DFT results

## zincblende gallium monoarsenide, Al in an interstitial position, 1×10²⁰ cm⁻³ of defects in the +1 charge state, neglecting phonon-carrier scattering
r2SCAN + T-matrix and Boltzmann transport results
remark: this method missed its lab check on dopants that give free carriers; the defect's scattering is probably a little low
mean phonon-defect scattering rate (0.5 THz): 0.045 ns⁻¹
mean phonon-defect scattering rate (1 THz): 1.1 ns⁻¹
mean phonon-defect scattering rate (1.5 THz): 31 ns⁻¹
mean phonon-defect scattering rate (2 THz): 86 ns⁻¹
mean phonon-defect scattering rate (3 THz): 67 ns⁻¹
mean phonon-defect scattering rate (4 THz): 84 ns⁻¹

## wurtzite GaN (P63mc), Si on N's site, charge -1, no free-carrier scattering, 1e20 defects/cm³
HSE06 (partly with r2SCAN force constants) + T-matrix and Boltzmann transport results
remark: the same calculation in r2SCAN missed its lab check on dopants that give free carriers; the defect's scattering is probably a little low; the change in the bonds probably reaches beyond the atoms calculated
mean phonon-defect scattering rate (1 THz): 0.088 ns⁻¹
mean phonon-defect scattering rate (1.5 THz): 0.48 ns⁻¹
mean phonon-defect scattering rate (2 THz): 1.8 ns⁻¹
mean phonon-defect scattering rate (3 THz): 18 ns⁻¹
mean phonon-defect scattering rate (4 THz): 110 ns⁻¹
mean phonon-defect scattering rate (6 THz): 74 ns⁻¹

## 4H-SiC (P63mc), Rh on C's site, 4H polytype, quasi-cubic (k) C site, charge +1, no free-carrier scattering, 1e20 defects/cm³
r2SCAN + T-matrix and Boltzmann transport results
remark: this method missed its lab check on dopants that give free carriers; the defect's scattering is probably a little low
mean phonon-defect scattering rate (2 THz): 15 ns⁻¹
mean phonon-defect scattering rate (3 THz): 22 ns⁻¹
mean phonon-defect scattering rate (4 THz): 320 ns⁻¹
mean phonon-defect scattering rate (6 THz): 68 ns⁻¹
mean phonon-defect scattering rate (8 THz): 120 ns⁻¹
mean phonon-defect scattering rate (12 THz): 160 ns⁻¹

## zincblende boron monophosphide (F-43m), P-site Sn, 1×10²⁰ cm⁻³ of defects in the -1 charge state, neglecting phonon-carrier scattering
PBEsol (partly with r2SCAN force constants) + T-matrix and Boltzmann transport results
remark: the same calculation in r2SCAN missed its lab check on dopants that give free carriers
mean phonon-defect scattering rate (1.5 THz): 0.40 ns⁻¹
mean phonon-defect scattering rate (2 THz): 1.6 ns⁻¹
mean phonon-defect scattering rate (3 THz): 21 ns⁻¹
mean phonon-defect scattering rate (4 THz): 450 ns⁻¹
mean phonon-defect scattering rate (6 THz): 73 ns⁻¹
mean phonon-defect scattering rate (8 THz): 85 ns⁻¹

## rocksalt magnesium monoxide, Mg-site Ce, 1×10²⁰ cm⁻³ of defects in the +2 charge state, neglecting phonon-carrier scattering
PBEsol (partly with r2SCAN force constants) + T-matrix and Boltzmann transport results
remark: the same calculation in r2SCAN missed its lab check on dopants that give free carriers; the defect's scattering is probably a little low
mean phonon-defect scattering rate (2 THz): 3.4 ns⁻¹
mean phonon-defect scattering rate (3 THz): 42 ns⁻¹
mean phonon-defect scattering rate (4 THz): 410 ns⁻¹
mean phonon-defect scattering rate (6 THz): 110 ns⁻¹
mean phonon-defect scattering rate (8 THz): 140 ns⁻¹
mean phonon-defect scattering rate (12 THz): 240 ns⁻¹

## α-aluminum(III) oxide (R-3c), Al-site Ru, 1×10²⁰ cm⁻³ of defects in the -1 charge state, neglecting phonon-carrier scattering
r2SCAN + T-matrix and Boltzmann transport results
remark: this method missed its lab check on dopants that give free carriers; the defect's scattering is probably a little low
mean phonon-defect scattering rate (2 THz): 1.1 ns⁻¹
mean phonon-defect scattering rate (3 THz): 6.8 ns⁻¹
mean phonon-defect scattering rate (4 THz): 30 ns⁻¹
mean phonon-defect scattering rate (6 THz): 210 ns⁻¹
mean phonon-defect scattering rate (8 THz): 150 ns⁻¹
mean phonon-defect scattering rate (12 THz): 130 ns⁻¹

## zincblende GeSi, Ge-site B, ordered structure, -1 charge state, defect concentration 1×10²⁰ cm⁻³, electron-phonon scattering neglected
PBEsol (partly with r2SCAN force constants) + T-matrix and Boltzmann transport results
remark: the same calculation in r2SCAN missed its lab check on dopants that give free carriers; the real, disordered material conducts heat much less well
mean phonon-defect scattering rate (0.5 THz): 0.010 ns⁻¹
mean phonon-defect scattering rate (1 THz): 0.17 ns⁻¹
mean phonon-defect scattering rate (1.5 THz): 0.97 ns⁻¹
mean phonon-defect scattering rate (2 THz): 4.6 ns⁻¹
mean phonon-defect scattering rate (3 THz): 59 ns⁻¹
mean phonon-defect scattering rate (4 THz): 81 ns⁻¹

## zincblende indium monoarsenide, As-site Cl, 1×10²⁰ cm⁻³ of defects in the +2 charge state, neglecting phonon-carrier scattering
HSE06 (partly with r2SCAN force constants) + T-matrix and Boltzmann transport results
remark: the same calculation in r2SCAN missed its lab check on dopants that give free carriers; the defect's scattering is probably a little low
mean phonon-defect scattering rate (0.5 THz): 0.52 ns⁻¹
mean phonon-defect scattering rate (1 THz): 36 ns⁻¹
mean phonon-defect scattering rate (1.5 THz): 43 ns⁻¹
mean phonon-defect scattering rate (2 THz): 54 ns⁻¹

## zincblende boron monoarsenide, As-site Si, 1×10²⁰ cm⁻³ of defects in the -1 charge state, neglecting phonon-carrier scattering
PBEsol (partly with r2SCAN force constants) + T-matrix and Boltzmann transport results
remark: the same calculation in r2SCAN missed its lab check on dopants that give free carriers
mean phonon-defect scattering rate (1.5 THz): 0.091 ns⁻¹
mean phonon-defect scattering rate (2 THz): 0.28 ns⁻¹
mean phonon-defect scattering rate (3 THz): 1.4 ns⁻¹
mean phonon-defect scattering rate (4 THz): 6.9 ns⁻¹
mean phonon-defect scattering rate (6 THz): 45 ns⁻¹
mean phonon-defect scattering rate (8 THz): 46 ns⁻¹

## carbon (Fd-3m), H in an interstitial position, uncharged, spin moment 1 μB per defect, 1e20 defects per cm³
r2SCAN + T-matrix and Boltzmann transport results
remark: this method missed its lab check; leaves out scattering by the defect's spin or reorientation
mean phonon-defect scattering rate (4 THz): 0.060 ns⁻¹
mean phonon-defect scattering rate (6 THz): 0.33 ns⁻¹
mean phonon-defect scattering rate (8 THz): 1.2 ns⁻¹
mean phonon-defect scattering rate (12 THz): 10 ns⁻¹
mean phonon-defect scattering rate (16 THz): 83 ns⁻¹
mean phonon-defect scattering rate (24 THz): 63 ns⁻¹

## cubic indium monophosphide (F-43m), In-site Mg, 1×10²⁰ cm⁻³ of defects in the -1 charge state, neglecting phonon-carrier scattering
r2SCAN + T-matrix and Boltzmann transport results
remark: this method missed its lab check on dopants that give free carriers; the defect's scattering is probably a little low; the change in the bonds probably reaches beyond the atoms calculated
mean phonon-defect scattering rate (0.5 THz): 0.042 ns⁻¹
mean phonon-defect scattering rate (1 THz): 0.74 ns⁻¹
mean phonon-defect scattering rate (1.5 THz): 5.5 ns⁻¹
mean phonon-defect scattering rate (2 THz): 25 ns⁻¹
mean phonon-defect scattering rate (3 THz): 100 ns⁻¹

## monoclinic HfO2 (P21/c), vacancy on O's site, fourfold O site, charge +2, no free-carrier scattering, 1e20 defects/cm³
PBEsol (partly with r2SCAN force constants) + T-matrix and Boltzmann transport results
remark: the same calculation in r2SCAN missed its lab check on dopants that give free carriers; the defect's scattering is probably a little low; the host's anharmonic force constants fit less well than usual; a lower structure may have been missed; this charge state may not be the stable one
mean phonon-defect scattering rate (1.5 THz): 4.9 ns⁻¹
mean phonon-defect scattering rate (2 THz): 25 ns⁻¹
mean phonon-defect scattering rate (3 THz): 84 ns⁻¹
mean phonon-defect scattering rate (4 THz): 78 ns⁻¹
mean phonon-defect scattering rate (6 THz): 80 ns⁻¹
mean phonon-defect scattering rate (8 THz): 130 ns⁻¹

## bixbyite In2O3 (Ia-3), Pt on In's site, S6-symmetric In site, charge +1, no free-carrier scattering, 1e20 defects/cm³
HSE06 (partly with r2SCAN force constants) + T-matrix and Boltzmann transport results
remark: the same calculation in r2SCAN missed its lab check on dopants that give free carriers; the defect's scattering is probably a little low
mean phonon-defect scattering rate (0.5 THz): 0.023 ns⁻¹
mean phonon-defect scattering rate (1 THz): 0.32 ns⁻¹
mean phonon-defect scattering rate (1.5 THz): 1.5 ns⁻¹
mean phonon-defect scattering rate (2 THz): 4.3 ns⁻¹
mean phonon-defect scattering rate (3 THz): 17 ns⁻¹
mean phonon-defect scattering rate (4 THz): 32 ns⁻¹

## β-trisilicon tetranitride (P6_3/m), Si-site Mn, defect density 1e20 cm-3, -2 charge state, 5 unpaired spins, electron-phonon scattering not included
r2SCAN + T-matrix and Boltzmann transport results
remark: this method missed its lab check on dopants that give free carriers; the defect's scattering is probably a little low; leaves out scattering by the defect's spin or reorientation; this method makes the pure crystal's conductivity far too high
mean phonon-defect scattering rate (2 THz): 1.9 ns⁻¹
mean phonon-defect scattering rate (3 THz): 37 ns⁻¹
mean phonon-defect scattering rate (4 THz): 180 ns⁻¹
mean phonon-defect scattering rate (6 THz): 190 ns⁻¹
mean phonon-defect scattering rate (8 THz): 190 ns⁻¹
mean phonon-defect scattering rate (12 THz): 150 ns⁻¹

## beta-Ga2O3 (C2/m), Sb on Ga's site, octahedral Ga site, neutral, 1e20 defects/cm³
HSE06 (partly with r2SCAN force constants) + T-matrix and Boltzmann transport results
remark: the same calculation in r2SCAN missed its lab check
mean phonon-defect scattering rate (1.5 THz): 18 ns⁻¹
mean phonon-defect scattering rate (2 THz): 88 ns⁻¹
mean phonon-defect scattering rate (3 THz): 73 ns⁻¹
mean phonon-defect scattering rate (4 THz): 94 ns⁻¹
mean phonon-defect scattering rate (6 THz): 70 ns⁻¹

## zincblende gallium monophosphide (F-43m), Ga-site C, 1×10²⁰ cm⁻³ of defects in the +1 charge state, neglecting phonon-carrier scattering
PBEsol (partly with r2SCAN force constants) + T-matrix and Boltzmann transport results
remark: the same calculation in r2SCAN missed its lab check on dopants that give free carriers; the defect's scattering is probably a little low
mean phonon-defect scattering rate (0.5 THz): 0.011 ns⁻¹
mean phonon-defect scattering rate (1 THz): 0.20 ns⁻¹
mean phonon-defect scattering rate (1.5 THz): 1.4 ns⁻¹
mean phonon-defect scattering rate (2 THz): 7.7 ns⁻¹
mean phonon-defect scattering rate (3 THz): 52 ns⁻¹

## wurtzite AlN (P63mc), interstitial O, charge -2, no free-carrier scattering, 1e20 defects/cm³
PBEsol (partly with r2SCAN force constants) + T-matrix and Boltzmann transport results
remark: the same calculation in r2SCAN missed its lab check on dopants that give free carriers; the defect's scattering is probably a little low
mean phonon-defect scattering rate (2 THz): 4.3 ns⁻¹
mean phonon-defect scattering rate (3 THz): 38 ns⁻¹
mean phonon-defect scattering rate (4 THz): 250 ns⁻¹
mean phonon-defect scattering rate (6 THz): 150 ns⁻¹
mean phonon-defect scattering rate (8 THz): 150 ns⁻¹
mean phonon-defect scattering rate (12 THz): 140 ns⁻¹

## c-boron nitride, B-site Ga, neutral charge state, defect density 1×10²⁰ cm⁻³
HSE06 (partly with r2SCAN force constants) + T-matrix and Boltzmann transport results
remark: the same calculation in r2SCAN missed its lab check
mean phonon-defect scattering rate (3 THz): 0.72 ns⁻¹
mean phonon-defect scattering rate (4 THz): 3.2 ns⁻¹
mean phonon-defect scattering rate (6 THz): 74 ns⁻¹
mean phonon-defect scattering rate (8 THz): 530 ns⁻¹
mean phonon-defect scattering rate (12 THz): 77 ns⁻¹
mean phonon-defect scattering rate (16 THz): 89 ns⁻¹

## AlSb (F-43m), Ge on Al's site, charge +1, no free-carrier scattering, 1e20 defects/cm³
HSE06 (partly with r2SCAN force constants) + T-matrix and Boltzmann transport results
remark: the same calculation in r2SCAN missed its lab check on dopants that give free carriers; the defect's scattering is probably a little low
mean phonon-defect scattering rate (0.5 THz): 0.012 ns⁻¹
mean phonon-defect scattering rate (1 THz): 0.25 ns⁻¹
mean phonon-defect scattering rate (1.5 THz): 2.2 ns⁻¹
mean phonon-defect scattering rate (2 THz): 13 ns⁻¹
mean phonon-defect scattering rate (3 THz): 12 ns⁻¹

## diamond cubic Si (Fd-3m), Ta on Si's site, neutral, 1 unpaired electron, 1e20 defects/cm³
r2SCAN + T-matrix and Boltzmann transport results
remark: this method missed its lab check; leaves out scattering by the defect's spin or reorientation; rough, as its electronic state depends on the k-points; sensitive to a small gap between the defect's levels
mean phonon-defect scattering rate (1 THz): 2.1 ns⁻¹
mean phonon-defect scattering rate (1.5 THz): 33 ns⁻¹
mean phonon-defect scattering rate (2 THz): 710 ns⁻¹
mean phonon-defect scattering rate (3 THz): 160 ns⁻¹
mean phonon-defect scattering rate (4 THz): 200 ns⁻¹
mean phonon-defect scattering rate (6 THz): 120 ns⁻¹

## cubic aluminium arsenide, arsenic monovacancy (V_As), 1×10²⁰ cm⁻³ of defects in the +1 charge state, neglecting phonon-carrier scattering
HSE06 (partly with r2SCAN force constants) + T-matrix and Boltzmann transport results
remark: the same calculation in r2SCAN missed its lab check on dopants that give free carriers; the defect's scattering is probably a little low; a lower structure may have been missed; this charge state may not be the stable one; rough, as an atom is too loosely held to be harmonic
mean phonon-defect scattering rate (0.5 THz): 1.9 ns⁻¹
mean phonon-defect scattering rate (1 THz): 760 ns⁻¹
mean phonon-defect scattering rate (1.5 THz): 39 ns⁻¹
mean phonon-defect scattering rate (2 THz): 30 ns⁻¹
mean phonon-defect scattering rate (3 THz): 69 ns⁻¹
mean phonon-defect scattering rate (4 THz): 96 ns⁻¹

## B3 aluminum monophosphide, Al-site Ga, neutral charge state, defect density 1×10²⁰ cm⁻³
PBEsol (partly with r2SCAN force constants) + T-matrix and Boltzmann transport results
remark: the same calculation in r2SCAN missed its lab check
mean phonon-defect scattering rate (1 THz): 0.12 ns⁻¹
mean phonon-defect scattering rate (1.5 THz): 0.84 ns⁻¹
mean phonon-defect scattering rate (2 THz): 4.5 ns⁻¹
mean phonon-defect scattering rate (3 THz): 86 ns⁻¹
mean phonon-defect scattering rate (4 THz): 46 ns⁻¹
mean phonon-defect scattering rate (6 THz): 27 ns⁻¹